Calculated properties

Compound, Case, Method, Remark, Result
adlayer of hfac on Cu(111), "1.41 nm² cell, hfac: hexafluoroacetylacetonate", r2SCAN+rVV10//rev-vdW-DF2, "not checked against measurements; a forced packing, past saturation", "mean formation energy per adsorbate at 4.3 per nm², referenced to H2O(g), CH4(g), HF(g) and H2(g) 10.48 eV"
a Wulff-shaped particle of brookite (Pbca) TiO2, "with water at a chemical potential of -1.5 eV from a free molecule's energy at 0 K, from bulk and surface energies alone", LDA on r2SCAN+rVV10 geometries, "the same calculation in r2SCAN+rVV10 missed its lab check; probably wrong, as the bulk phases come out in the wrong order", equivalent sphere diameter above which it is more stable than the rutile (P42/mnm) phase (at that phase's density) 4.4 nm